Calculated properties

formula; case; method; remark; share of the named motion in the band [%]
amorphous SiO2 surface model (OH coverage = 4.1 nm⁻²); "band of the bend of OH bonded to Si (mixed with the Si-O stretch of OH bonded to Si; 2 modes per cell) at the reacting site after the step O-H* + O-HfI3* → (O)2HfI2* + HI (earlier: HfI4 binds at O-H and loses I as HI), supercell cross-section 1.5 nm²"; r²SCAN+rVV10; "one small patch, and a learned potential made the glass; the product may have lower forms; less sure, as it couples to atoms that were held"; 60
bare Ru(0001); "band of the skeletal bend at CH bonded to two C and Co (mixed with the antisymmetric Co-C stretch of CH bonded to two C and Co; 2 modes per cell) at the reacting site after the step CoCp(CO)2 → Co(C5H5)(CO)* + CO*, 1.0 nm² cell"; r²SCAN+rVV10; the product may have lower forms; 74
(0001) face of beta-Si3N4 carrying 6.0 NH2 sites and 6.0 NH sites per nm²; "band of the wag of NH2 bonded to Ru and Si (mixed with the twist of NH2 bonded to Ru and Si; one mode per cell) at the reacting site after the step Ru(chd)(CO)3 → Ru(chd)(CO)2* + CO (chd = 1,3-cyclohexadiene), supercell cross-section 1.5 nm²"; r²SCAN+rVV10; the product may have lower forms; 71
hydroxylated m-HfO2(-111) with 2.3 terminal and 2.3 bridging OH groups per nm²; "band of the skeletal bend at Mo bonded to four F and three O (mixed with the Mo-F stretch of F bonded to Hf and Mo; skeletal bend at Hf bonded to two F and six O; one mode per cell) at the reacting site after the step O-MoF5* + H2O → O-MoF4(OH)* + HF (earlier: MoF6 binds at O-H and loses F as HF), supercell cross-section 1.3 nm²"; r²SCAN+rVV10; "other bonds also changed, which the equation doesn't show; the product may have lower forms; less sure, as it couples to atoms that were held"; 31
clean Mo(110); band of the skeletal bend at CH bonded to two C and two Mo (2 modes per cell) at the reacting site after the step RuCp2 → Ru(C5H5)* + C5H5*, supercell cross-section 1.1 nm²; r²SCAN+rVV10; the product may have lower forms; 68
OH-terminated α-Al2O3(0001) with 15.3 bridging OH nm⁻²; "band of the torsion of CH3 bonded to Si (mixed with the skeletal bend at OH bonded to two Al; skeletal bend at Al bonded to six O; 4 modes per cell) at the reacting site before the step O-SiMe3* + AlMe3 → O-AlMe2* + SiMe4 (earlier: SiMe3(NMe2) binds at O-H and loses NMe2 as HNMe2), supercell cross-section 1.4 nm²"; r²SCAN+rVV10; less sure, as it couples to atoms that were held; 47
Ir(111), with a quarter layer of O in fcc hollows (2×2); "band of the bend of CH bonded to two C and Ru (mixed with the C-C stretch of CH bonded to two C and Ru; C-C stretch of CH2 bonded to two C; the highest in wavenumber of 6 such; one mode per cell) at the reacting site after the step Ru(EtCp)2 → C14H17Ru* + H* (Ru(EtCp)2 dissociates at a C-H bond of an ethyl's CH3), 1.0 nm² cell"; r²SCAN+rVV10; the product may have lower forms; 41
hydroxylated hexagonal La2O3(0001), with 10.0 OH per nm²; band of the antisymmetric La-O stretch of O bonded to Hf and three La (one mode per cell) at the reacting site after the step O-HfCl3* + H2O → O-HfCl2(OH)* + HCl (earlier: HfCl4 binds at O-H and loses Cl as HCl), 1.2 nm² cell; r²SCAN+rVV10; "one of several forms of this termination; the product may have lower forms; less sure, as it couples to atoms that were held"; 67